[B3LYP-D4/C-PCM with no outer waters] aqueous [Zn(NH3)2(H2O)4]²⁺, octahedral, singlet: length of the Zn–ammine bond = 2.103 Å, r_min(Zn–O_water) = 2.195 Å, d_max(Zn–OH2) = 2.211 Å